Calculated properties

formula, space group, case, theory, calculated height of the onset of absorption above the band gap with spin-orbit coupling [eV], refractive index at 589 nm with spin-orbit coupling, birefringence at 589 nm with spin-orbit coupling
K₃NaCu₄Se₄, "P3̄m1, No. 164", "gap: HSE06, wavelength: 589, thickness: 500", "an independent-particle absorption spectrum with spin-orbit coupling (r2SCAN, with HSE06's shift)", 0.00, 2.57, 0.611